Computed values

crystal & space group & case & functional & remark & result \\
\hline
Pd & Fm-3m & - & DFT-r2SCAN & doubtful & density of states N(E) averaged over approximately E$_F$ ± 0.4 eV 1.510 states/eV per atom \\
W$_2$B & I4/mcm & neutral O interstitial (O$_{i}$), (001)-oriented, in-plane biaxial strain of -2%, supercell size 24 atoms & PW91 & - & density of states N(E) averaged over approximately E$_F$ ± 0.4 eV 0.504 states/eV per atom \\
Zn$_3$BN$_3$ & P4/mmm & neutral B vacancy (VB), 28-atom supercell & DFT-PBE & - & density of states N(E) averaged over approximately E$_F$ ± 0.4 eV 0.278 states/eV per atom \\
Si$_3$CGe$_2$ & I-4m2 & neutral C-on-Ge antisite (CGe), 30-atom supercell & revPBE & - & density of states N(E) averaged over approximately E$_F$ ± 0.4 eV 0.100 states/eV per atom \\
NbWS$_2$Se$_2$ & P3m1 & neutral S vacancy (VS) (next to 3 W), 24-atom supercell & DFT-PBEsol & - & density of states N(E) averaged over approximately E$_F$ ± 0.4 eV 0.437 states/eV per atom \\
ordered Hf$_{0.5}$Ti$_{0.5}$Se$_2$ & P-3m1 & substitutional Cl on the Se site (ClSe) (next to 3 Hf), 6.25% Cl-doped & LAK & - & density of states N(E) averaged over approximately E$_F$ ± 0.4 eV 0.341 states/eV per atom \\
NbWMo & P3m1 & Pb substituting for Nb, 1 in 9 & r²SCAN+SOC & - & density of states N(E) averaged over approximately E$_F$ ± 0.4 eV 0.530 states/eV per atom \\
fcc Cu & - & substitutional Li (LiCu), 1 out of 27 & DFT-r2SCAN & - & density of states N(E) averaged over approximately E$_F$ ± 0.4 eV 0.276 states/eV per atom \\
Pd4SiGe3 & P21/m & Au substituting for Pd (site 2 of 4), 12.5% Au & revPBE & - & density of states N(E) averaged over approximately E$_F$ ± 0.4 eV 0.303 states/eV per atom \\
Nb$_2$Cr$_2$CN & P2$_1$/m & neutral Cr vacancy (VCr) (next to 1 C), 24-atom supercell & DFT (LDA) & - & density of states N(E) averaged over approximately E$_F$ ± 0.4 eV 0.499 states/eV per atom \\
GaAlNAs & P3m1 & - & DFT-PBE & - & density of states N(E) averaged over approximately E$_F$ ± 0.4 eV 0.139 states/eV per atom \\
TiWAl$_3$Sn & Fdd2 & - & revTPSS & - & density of states N(E) averaged over approximately E$_F$ ± 0.4 eV 0.615 states/eV per atom \\
Ti5Ge3 & P63/mcm & - & DFT-PBEsol & - & density of states N(E) averaged over approximately E$_F$ ± 0.4 eV 0.778 states/eV per atom \\
FeCo$_4$Ni & P3m1 & substitutional Ga on the Co site (GaCo) (site 4 of 4), 25% Ga doping, +1% biaxial strain in the (0001) plane & rSCAN & - & density of states N(E) averaged over approximately E$_F$ ± 0.4 eV 0.766 states/eV per atom; degree of spin polarisation around E$_F$ -61.78 %; net μ$_{spin}$ per cell 8.427 μB; maximum spin magnetic moment on a single atom 2.819 μB \\
GeSi$_3$C$_3$Sn & Cm & - & DFT-PBEsol & doubtful: the average over energy may be far from the value at the Fermi level itself, and can even change the other way & density of states N(E) averaged over approximately E$_F$ ± 0.4 eV 0.145 states/eV per atom \\
TiNbS$_4$ & Cmmm & substitutional P on the S site (PS) (next to 2 Nb and 1 Ti), 1 out of 16 & GFN1-xTB (tight binding) & - & density of states N(E) averaged over approximately E$_F$ ± 0.4 eV 0.874 states/eV per atom \\
Cu2InAl3 & Fmm2 & neutral Cu-on-Al antisite (15-fold site), 36-atom cell & DFT-PBE & - & density of states N(E) averaged over approximately E$_F$ ± 0.4 eV 0.350 states/eV per atom \\
SrPtAs & P63/mmc & Ca substituting for Sr, 25% Ca & DFT (LDA) & doubtful & density of states N(E) averaged over approximately E$_F$ ± 0.4 eV 0.549 states/eV per atom \\
Pd$_{12}$InPb$_3$ & Im-3m & - & DFT-r2SCAN & doubtful & density of states N(E) averaged over approximately E$_F$ ± 0.4 eV 0.379 states/eV per atom \\
Fe3NiSb3As5 & Pm & - & DFT-r2SCAN & - & density of states N(E) averaged over approximately E$_F$ ± 0.4 eV 0.354 states/eV per atom; degree of spin polarisation around E$_F$ -31.45 %; maximum spin magnetic moment on a single atom 1.372 μB \\
CaCuP & P6$_3$/mmc & neutral P self-interstitial (P$_{i}$), 24-atom supercell & DFT-PBEsol & - & density of states N(E) averaged over approximately E$_F$ ± 0.4 eV 0.271 states/eV per atom \\
NbGe$_3$ & Pm-3n & - & DFT-PBE & - & density of states N(E) averaged over approximately E$_F$ ± 0.4 eV 0.929 states/eV per atom \\
ordered Sn$_{0.25}$Si$_{0.25}$Ge$_{0.5}$ & R3m & neutral Sn vacancy (VSn), 28-atom supercell & DFT-PBE & - & density of states N(E) averaged over approximately E$_F$ ± 0.4 eV 0.245 states/eV per atom \\
ordered Hf$_{0.25}$Ti$_{0.75}$Si & Pm & - & DFT-r2SCAN & - & density of states N(E) averaged over approximately E$_F$ ± 0.4 eV 0.340 states/eV per atom \\